## initially bare (10-10)-oriented GaN after a surface uptake of 3.0 × 10¹⁴ HCl/cm², 0.99 nm² cell
rev-vdW-DF2//r²SCAN+rVV10 results
vacuum potential energy step change from the unmodified surface, relative to the deep-slab potential: 1.02 eV